Relaxed structures from a DFT study of the aqueous cleavage of the Si-O bond of SiF3-OGa(OH)2(H2O) (a cluster model of a silicate of Ga) by acid hydrolysis with H3O⁺; 3 further explicit waters

They can include metastable forms and fragments. Learned potentials proposed many of the starting structures.

The reactants' complex (3 F, 1 Ga, 13 H, 8 O and 1 Si atoms, charge +1, singlet), relaxed in B3LYP-D4 in a continuum of water:
26
pbc="F F F"
O -1.279 0.932 -1.767
Ga -0.894 -0.827 -0.781
O -2.182 -1.758 -1.68
O -1.223 0.085 0.906
O 0.893 -0.655 -1.258
Si 2.3 -0.583 -0.581
F 3.279 -1.758 -1.032
F 3.083 0.762 -0.935
F 2.27 -0.646 1.013
O -0.566 -1.685 2.831
O 0.661 2.764 -1.519
O 0.179 2.243 1.144
O -0.474 -2.571 0.282
H -2.117 1.365 -1.534
H -2.579 -1.224 -2.383
H -1.047 -0.462 1.716
H -0.685 0.948 1.012
H 0.255 -1.526 3.326
H 1.528 2.515 -1.879
H -1.208 -2.01 3.482
H -0.567 1.628 -1.704
H 0.48 3.652 -1.868
H 1.004 2.061 1.621
H 0.453 2.499 0.233
H -0.46 -2.462 1.266
H -1.103 -3.286 0.089

The products' complex (3 F, 1 Ga, 13 H, 8 O and 1 Si atoms, charge +1, singlet), relaxed in B3LYP-D4 in a continuum of water:
26
pbc="F F F"
O 1.225 -3.074 0.657
Ga 0.421 -1.446 0.539
O 1.245 0.263 0.154
O -0.054 -1.613 -1.42
O 0.758 -1.17 2.542
Si -1.601 1.677 -1.91
F -2.905 2.658 -1.951
F -1.012 2.397 -3.324
F -2.241 0.974 -0.473
O -1.471 -1.084 0.906
O -1.642 0.154 -2.608
O -0.233 2.105 -1.036
O 2.131 1.135 2.523
H 0.401 2.64 -1.537
H 1.76 1.951 2.898
H -0.69 -0.969 -1.854
H -0.339 -2.504 -1.681
H 1.276 -0.35 2.76
H 1.653 0.71 0.946
H -1.673 -0.912 1.843
H -1.835 -0.317 0.38
H -1.382 0.137 -3.543
H 1.223 -1.918 2.954
H 1.232 -3.552 -0.185
H 3.08 1.157 2.727
H 0.672 0.952 -0.307

An intermediate (3 F, 1 Ga, 13 H, 8 O and 1 Si atoms, charge +1, singlet), relaxed in B3LYP-D4 in a continuum of water:
26
pbc="F F F"
O -0.194 -1.042 -2.406
Ga -0.243 0.121 -0.854
O -0.579 1.599 -2.234
O -0.117 -1.524 0.315
O 1.141 1.034 -0.136
Si 1.693 1.349 1.37
F 3.296 1.121 1.653
F 2.022 2.989 1.031
F 1.465 -0.304 1.925
O -2.002 0.391 -0.095
O -1.837 0.643 2.419
O 0.63 1.788 2.601
O 0.622 -3.37 -1.565
H 0.152 -1.977 -2.254
H -1.416 1.575 -2.731
H 0.526 -1.285 1.033
H 0.214 -2.334 -0.141
H 1.55 -3.625 -1.698
H -0.492 2.502 -1.88
H -2.483 1.167 -0.432
H -0.936 1.03 2.574
H -1.836 -0.216 2.871
H 0.512 2.747 2.68
H 0.192 -0.688 -3.226
H 0.097 -4.162 -1.765
H -1.978 0.47 0.945

An intermediate (3 F, 1 Ga, 13 H, 8 O and 1 Si atoms, charge +1, singlet), relaxed in B3LYP-D4 in a continuum of water:
26
pbc="F F F"
O -1.619 -2.721 0.169
Ga 0.652 0.201 -0.674
O 2.65 -0.08 -1.027
O 1.053 2.179 -0.404
O -1.152 0.467 -0.34
Si -1.899 0.939 1.021
F -1.061 2.479 1.087
F -2.864 -0.504 1.14
F -3.295 1.788 0.933
O 0.553 0.562 -2.683
O 1.199 -0.146 1.283
O -1.149 0.567 2.487
O 0.429 -1.734 -1.079
H -1.389 -3.268 0.936
H 2.963 0.215 -1.9
H 1.904 2.398 0.01
H 0.336 2.523 0.191
H -0.344 -2.162 -0.573
H 3.26 0.298 -0.371
H 0.316 1.477 -2.916
H 1.454 -1.065 1.471
H 0.455 0.073 1.907
H -1.491 -0.238 2.904
H -2.099 -1.945 0.539
H 1.213 -2.294 -0.956
H -0.076 -0.01 -3.157

An intermediate (3 F, 1 Ga, 13 H, 8 O and 1 Si atoms, charge +1, singlet), relaxed in B3LYP-D4 in a continuum of water:
26
pbc="F F F"
O -0.667 1.452 1.645
Ga -1.412 0.184 0.368
O -1.808 1.796 -0.837
O -0.914 -1.236 1.764
O 0.065 -0.338 -0.736
Si 1.065 -1.829 -0.907
F 1.859 -1.065 -2.106
F 2.018 -3.19 -1.121
F -0.284 -2.669 -1.252
O -3.156 -0.316 0.206
O 1.754 0.746 2.09
O 1.501 -1.682 0.703
O 0.487 1.89 -2.2
H 2.405 1.341 1.684
H -1.057 2.026 -1.445
H 0.017 -1.547 1.642
H -1.477 -2.027 1.799
H 0.352 0.407 -1.327
H -2.598 1.68 -1.39
H -3.375 -1.116 0.705
H 0.319 1.243 1.859
H 1.802 -0.088 1.571
H 2.097 -2.374 1.032
H -0.717 2.381 1.363
H 1.196 2.5 -1.94
H 0.529 1.833 -3.168

An intermediate (3 F, 1 Ga, 13 H, 8 O and 1 Si atoms, charge +1, singlet), relaxed in B3LYP-D4 in a continuum of water:
26
pbc="F F F"
O 0.689 -2.091 -0.971
Ga -0.432 -0.387 -1.059
O 1.143 0.564 -1.99
O -1.531 1.335 -0.977
O 0.419 0.143 0.663
Si 0.932 1.657 1.456
F 1.452 0.755 2.712
F 1.464 3.047 2.236
F 1.977 1.949 0.218
O -1.182 -0.987 -2.649
O -0.619 2.244 1.301
O -1.869 -1.283 0.15
O 1.055 -2.306 1.661
H 0.87 -2.398 -0.045
H 0.901 1.073 -2.782
H -1.337 1.823 -0.127
H -1.357 1.956 -1.704
H 0.409 -2.768 2.22
H 1.624 1.174 -1.394
H 1.923 -2.483 2.06
H -0.754 3.156 1.603
H -1.911 -0.418 -2.934
H -2.698 -1.481 -0.319
H 0.28 -2.833 -1.447
H 0.672 -0.663 1.177
H -2.118 -0.777 0.943

An intermediate (3 F, 1 Ga, 13 H, 8 O and 1 Si atoms, charge +1, singlet), relaxed in B3LYP-D4 in a continuum of water:
26
pbc="F F F"
O -1.707 -0.272 0.06
Ga -0.738 0.249 1.636
O -1.956 0.279 2.972
O 0.519 -1.216 1.886
O 0.305 1.685 1.308
Si 1.561 2.217 0.456
F 2.98 1.419 0.519
F 2.101 3.349 1.555
F 1.288 3.371 -0.66
O 1.227 1.027 -1.034
O -1.021 -2.568 -1.06
O 1.456 -1.592 -0.484
O -1.283 1.372 -1.968
H -1.487 -1.176 -0.321
H -1.6 0.676 3.782
H 0.154 -2.03 2.274
H 0.994 -1.465 1.022
H -1.632 2.278 -1.916
H 0.345 1.154 -1.469
H 1.345 0.05 -0.873
H -1.267 -3.382 -0.59
H -1.373 -2.674 -1.96
H 2.259 -2.087 -0.712
H 0.688 -2.077 -0.871
H -1.632 0.374 -0.704
H -1.528 1.042 -2.848

An intermediate (3 F, 1 Ga, 13 H, 8 O and 1 Si atoms, charge +1, singlet), relaxed in B3LYP-D4 in a continuum of water:
26
pbc="F F F"
O 1.515 1.947 0.648
Ga 0.917 0.039 0.129
O 2.84 -0.482 0.73
O 0.516 -1.984 -0.194
O -0.825 0.658 -0.181
Si -1.964 0.521 -1.289
F -3.232 0.275 -0.185
F -2.315 -0.88 -2.045
F -2.729 1.804 -1.929
O -2.198 -0.564 2.29
O -0.642 0.798 -2.67
O 0.405 -0.318 2.053
O 1.553 0.129 -1.666
H 0.772 2.525 0.894
H 3.341 -0.925 0.024
H 0.46 -2.241 -1.131
H -0.294 -2.318 0.227
H -2.589 -0.031 3
H -2.585 -0.215 1.46
H 2.164 2.015 1.369
H -0.82 0.44 -3.554
H 2.954 -1.029 1.526
H 0.797 -1.099 2.477
H -0.597 -0.398 2.169
H 0.324 0.521 -2.369
H 2.232 0.81 -1.785

The products' complex (3 F, 1 Ga, 13 H, 8 O and 1 Si atoms, charge +1, singlet), relaxed in B3LYP-D4 in a continuum of water:
26
pbc="F F F"
O 1.921 -2.303 0.057
Ga 0.674 -1.091 0.707
O 1.628 0.585 0.102
O -0.533 -1.194 -0.904
O 1.64 -0.894 2.522
Si -1.221 2.335 -1.614
F -2.065 3.727 -1.495
F -1.16 2.512 -3.296
F -1.301 2.194 0.099
O -0.712 0.109 1.557
O -2.022 0.865 -1.722
O 0.448 2.338 -1.477
O -0.447 -2.615 1.56
H 0.926 2.417 -2.317
H 0.088 -3.337 1.934
H -0.084 -1.51 -1.705
H -1.115 -0.425 -1.17
H 2.214 -1.644 2.756
H 2.038 1.09 0.823
H -0.964 0.906 1.021
H -1.538 -0.336 1.809
H -2.259 0.609 -2.627
H 1.087 -0.712 3.301
H 2.657 -1.84 -0.367
H -1.066 -3.036 0.938
H 1.167 1.251 -0.493

An intermediate (3 F, 1 Ga, 13 H, 8 O and 1 Si atoms, charge +1, singlet), relaxed in B3LYP-D4 in a continuum of water:
26
pbc="F F F"
O 2.017 -0.289 1.421
Ga 0.477 0.734 0.825
O 1.118 2.12 2.209
O -1.15 0.464 1.829
O -0.066 -0.762 -0.321
Si -1.504 -1.045 -1.372
F -2.829 -1.147 -2.401
F -0.462 -1.536 -2.609
F -1.672 -2.614 -0.809
O 0.474 1.931 -0.576
O -2.471 -0.347 -0.096
O -1.274 0.762 -2.069
O 2.297 -2.192 -0.332
H 2.289 -1.051 0.818
H 0.716 3.004 2.136
H -1.498 1.24 2.301
H -1.85 0.15 1.105
H 2.323 -3.119 -0.042
H 1.049 1.867 3.147
H 0.677 -1.368 -0.534
H -3.254 0.137 -0.392
H 0.417 2.864 -0.322
H -1.013 0.773 -3.005
H 2.813 0.207 1.681
H 2.972 -2.111 -1.025
H -0.594 1.329 -1.566

An intermediate (3 F, 1 Ga, 13 H, 8 O and 1 Si atoms, charge +1, singlet), relaxed in B3LYP-D4 in a continuum of water:
26
pbc="F F F"
O 0.225 1.36 -2.187
Ga 0.703 -0.06 -0.775
O -0.816 -1.216 -1.373
O 1.298 -1.248 0.567
O -0.464 0.94 0.458
Si -1.632 0.452 1.769
F -2.764 1.561 1.206
F -0.918 1.617 2.77
F -2.624 -0.071 3.024
O 2.305 1.169 -0.435
O -0.304 -0.757 2.434
O -2.162 -0.825 0.712
O 1.821 -0.871 -2.301
H 0.378 1.11 -3.114
H -1.479 -1.149 -0.584
H 0.401 -1.034 1.713
H 1.311 -2.173 0.278
H 1.58 -1.785 -2.534
H -1.28 -0.903 -2.168
H -0.168 1.854 0.581
H 0.185 -0.399 3.192
H 2.708 1.065 0.444
H -2.556 -1.581 1.169
H -0.688 1.693 -2.136
H 2.782 -0.874 -2.147
H 2.157 2.123 -0.562
